{"compound": "bare Mo(110)", "system": "C atom (in C2H6In; bonded to 3 H and In) of the adsorbed product of the step InMe3 → InMe2* + Me*, coverage 0.89 per nm²", "method": "r2SCAN ΔSCF on r2SCAN+rVV10 geometries", "remark": "not checked against measurements; the product may have lower forms; a charge-transfer final state, so the main line may lie higher", "C 1s binding energy shift with respect to C bound to 3 H and one In in gaseous trimethylindium after addition of the adsorbate-free substrate's work function [eV]": -1.03, "final-state (screening) part of the C 1s shift (relative to C bonded to 3 H and In in gaseous InMe3, after adding the adsorbate-free surface's work function) [eV]": -1.97}
{"compound": "ZrO2 in the tetragonal P42/nmc structure with Sc replacing 18.8% of the cations, charge-balanced by vacancies on 4.69% of the O sites", "system": "no applied stress, one SQS realization with cell contents Zr26Sc6O61", "method": "r2SCAN+rVV10", "Z*(Sc), mean [e]": 3.93, "Z*(Zr), mean [e]": 5.35, "Z*(O), mean [e]": -2.67}
{"compound": "a-InGaZnO (In:Ga:Zn = 2:1:1)", "system": "metal with a share of the trapped electrons at interstitial H (charge -1; with two electrons trapped on metals)", "method": "r2SCAN", "remark": "such values missed their lab check, which had only other elements; a learned potential made the glass; most sites may ionize in a larger cell; some sites aren't minima in HSE06; most sites include a lasting rearrangement of the glass; most sites are probably less stable than at charge +1", "average absolute ¹¹⁵In quadrupole coupling constant C_Q over 36 sites occupied by In [MHz]": 271, "minimum magnitude of the ¹¹⁵In quadrupolar coupling constant C_Q over 36 In sites [MHz]": 114, "magnitude of the ¹¹⁵In NQCC C_Q, highest of 36 In-occupied sites [MHz]": 519, "standard deviation (1σ) of the magnitude of the ¹¹⁵In quadrupolar coupling constant C_Q over 36 In sites [MHz]": 96, "¹¹⁵In C_Q magnitude (mean of the 9 sites with 3 O neighbors) [MHz]": 326, "¹¹⁵In C_Q magnitude (mean of the 20 sites with 4 O neighbors) [MHz]": 259}
{"compound": "amorphous In-Ga-Zn oxide (In:Ga:Zn = 1:2:1)", "system": "Zn atom (with a share of the trapped electrons; neighbours O at 1.97, 1.97 and 2.20 Å; nearest metal Zn at 2.47 Å; 3.68 Å from the defect) at interstitial H (charge -1; as a hydroxyl; nearest metals Ga at 2.5 Å, Ga at 2.6 Å, Ga at 2.6 Å, In at 2.7 Å and Ga at 3.4 Å)", "method": "r2SCAN", "remark": "a learned potential made the glass; metals trap two of the electrons, and in HSE06 such forms are almost never as stable as charge +1; includes a lasting rearrangement of the glass", "Δns in the atomic sphere relative to the same atom without the defect": 0.06}
{"compound": "reaction Al(CH3)3* → Al(CH3)2* + CH3* on Al/Ni-terminated NiAl(110) precovered with 3.7 (Cp) per nm²", "system": "supercell area of 1.64 nm²", "method": "RPBE//rev-vdW-DF2", "remark": "the barrier may be too high, as the path starts above the reactants' lowest state; the saddle has no imaginary mode on a rigid slab; the saddle is mainly another motion than the bond's breaking", "transition-state energy relative to the gas-phase reactant [eV]": 1.96}
{"compound": "a-InGaZnO (In:Ga:Zn = 4:2:3)", "system": "Zn atom (bonded to 4 O at 1.89 to 2.07 Å), defect-free quenched configuration #3", "method": "LAK on r2SCAN geometries", "remark": "such values missed their lab check; a learned potential made the glass", "⁶⁷Zn quadrupolar coupling constant C_Q [MHz]": -21.9}
{"compound": "β-Si3N4(0001) (OH: 6.0 nm⁻², NH: 6.0 nm⁻²)", "system": "etch step (*N)2(*NH)Si(OH) + HF(g) → (*N)2SiF(OH)···*NH2 (HF adding across the Si-N back bond (to *NH)), cell area 1.50 nm²", "method": "transition-state theory on HSE06-D3(BJ)//r2SCAN+rVV10 with a ωB97M-V cluster correction", "remark": "r2SCAN+rVV10 missed its lab check on barriers; the surface is metastable, as it has a lower form", "log10 reaction rate (s⁻¹ per free site, from gas, 1 Torr, 25 °C)": -10.1, "log10 reaction rate (s⁻¹ per free site, from gas, 1 Torr, 250 °C)": -4.8, "log10 reaction rate (s⁻¹ per free site, from gas, 1 Torr, 600 °C)": -1.9, "log10(k/s⁻¹) for barrier crossing from the adsorbed state at 25 °C": -7.8, "log10(k/s⁻¹) for barrier crossing from the adsorbed state at 250 °C": 0.8, "log10(k/s⁻¹) for barrier crossing from the adsorbed state at 600 °C": 5.4}
{"compound": "Si27C18O45H54 model of organosilicate glass (SiCOH) with a methyl-to-silicon ratio of 2:3", "system": "one NO molecule", "method": "transition-state theory on rev-vdW-DF2 on r2SCAN+rVV10 geometries", "remark": "not checked against measurements; the glass is a bond-switching model; the search can miss sites where the gas takes an electron or reacts; uncertain by an order of magnitude or more; a real film may be far more permeable; in some cells one of the path's saddles is unconfirmed, so the barrier may be too low, or the top is approximate, as no saddle converged, or what the saddle joins is unconfirmed", "lg P at 25 °C (permeability P in mol/(m·s·Pa), dilute permeant, median over 5 cells)": -17.9, "lg P at 200 °C (permeability P in mol/(m·s·Pa), dilute permeant, median over 5 cells)": -16.6, "lg P at 400 °C (permeability P in mol/(m·s·Pa), dilute permeant, median over 5 cells)": -15.8}
{"compound": "Ge(100)-(2×1) with 0.5 ML OH and 0.5 ML H (one of each on every dimer, OH all on one side of the row)", "system": "band of the O-H stretch of weakly hydrogen-bonded OH bonded to Ge (2 modes per cell) at the reacting site after the step O-H* + SiMe3(NMe2) → O-SiMe3* + HNMe2, 1.3 nm² surface cell", "method": "rev-vdW-DF2", "remark": "the product may have lower forms", "bond length averaged over the stretching bonds [Å]": 0.983}
{"compound": "amorphous SiO2 network", "system": "one Cl2 molecule, at the migration bottleneck of one glass model, inside a ring with 7 Si and 7 O members, centred 2.2 Å from the nearest atom before gas insertion, tightest contact 2.79 Å from guest Cl to host O", "method": "rev-vdW-DF2 on r2SCAN+rVV10 geometries", "remark": "not checked against measurements; a learned potential made the glass", "permeation energy barrier ΔE_perm (top of the easiest pathway through the glass, with the free gas as zero) [eV]": 1.61, "Ea for diffusion (highest transition state on the easiest route through the glass vs. the most stable site) [eV]": 1.85}
{"compound": "[Ce(C2O4)(H2O)6]2+ cation in aqueous media", "system": "square antiprismatic, singlet, ligand bound by 2 carboxyl O; ligand, in any protonation state: oxalate", "method": "B3LYP-D4/C-PCM with no outer waters", "largest harmonic wavenumber [1/cm]": 3817}
{"compound": "thermal ALD of Al3Sc on Al/Sc-terminated Al3Sc(111) from Sc(N(CH3)2)3, then Al(CH3)3", "system": "doses: 10 Pa for 2 s then 100 Pa for 10 s, with 5 s purges", "method": "a mean-field microkinetic model on RPBE//rev-vdW-DF2 (worse than guessing on published processes)", "remark": "this model missed its lab check; growth from the precursor alone may be false; the model has no sink for the precursor's carbon, so any that stays limits growth; saturation is unsure, as dense layers rebuild the surface; the cycles deposit an excess of the co-reactant's metal, with solid C favoured; the precursor alone deposits more if its residues can form a compound", "net growth per cycle (GPC) of Al at 400 °C [atoms/nm²]": 2.3, "net growth per cycle (GPC) of Sc at 400 °C [atoms/nm²]": 0.00}
{"compound": "isolated neutral Li–Os atom pair", "system": "lowest electronic state identified", "method": "scalar-relativistic r2SCAN", "HOMO energy at 0.4 Å [eV]": -6.36, "HOMO energy at 0.45 Å [eV]": -5.90, "HOMO energy at 0.5 Å [eV]": -5.54, "HOMO energy at 0.6 Å [eV]": -5.07, "HOMO energy at 0.7 Å [eV]": -4.81, "HOMO energy at 0.8 Å [eV]": -4.68}
{"compound": "aqueous cleavage of the Si-O bond of SiF2-O in the ring SiF2O(SiH2O)4 (a cluster model of SiO2) by water (helped by H3PO4)", "system": "associative pathway, 3 additional explicit waters, etchant concentration 1 mol/L", "method": "PBE0-D3(BJ)/SMD//B3LYP-D4", "remark": "this method missed its lab check; in ωB97M-V/SMD it lies below a neighboring minimum, so is no barrier from that side", "relative Gibbs energy of TS2 (hydrogen transfer, 25 °C, separated reactants as zero) [kJ/mol]": 37.6}
{"compound": "AlN(0001) with 75% NH2 and 25% NH3 on the top-layer Al sites", "system": "Hf atom (bonded to 4 Cl, and to 3 N of the surface) of intact adsorbed HfCl4, coverage = 1.00/nm2", "method": "r2SCAN on r2SCAN+rVV10 geometries", "remark": "the slab has an unscreened polarization field", "ground-state Bader charge of Hf [e]": 2.45, "Bader charge of Hf with the core hole (hole charge included) [e]": 2.44, "Bader electrons gained by the adsorbate upon core-hole creation (overestimates the charge transfer)": 0.39}
{"compound": "aqueous conversion of [Cu(CH3S)(H2O)4]⁺ (square pyramidal, doublet, ligand bound by 1 thiol S) to [Cu(CH3S)(H2O)3]⁺ (tetrahedral, doublet, ligand bound by 1 thiol S)", "system": "balanced by liquid water; ligand, in any protonation state: methanethiolate", "method": "ωB97M-V/SMD//B3LYP-D4 with no outer waters", "remark": "not checked against measurements", "change in standard Gibbs free energy at 25 °C [kJ/mol]": 8.4}